First-principles data

crystal, system, method, remark, "isotropic part of the C-13 hyperfine tensor on the atom with the most spin, charge state -1 [MHz]"
Si vacancy with added 2 H near the interface of SiO2 on the polar faces of 4H-SiC, "4H-SiC(0001) Si-face/SiO2, interface no. 1, 0.7 Å on the semiconductor side", HSE06 hybrid DFT, one site in one model; this method missed its lab check, 92.2